First-principles data

Crystal & System & Theory & Remark & ⁶⁷Zn quadrupolar coupling constant C_Q [MHz] & η (EFG) \\
\hline
a-InGaZnO4 (cooling rate 270 K/ps) & Zn atom (bonded to 5 O at 1.95 to 2.31 Å), quenched sample no. 7, free of defects & r2SCAN & such values missed their lab check; a learned potential made the glass & -13.6 & 0.51 \\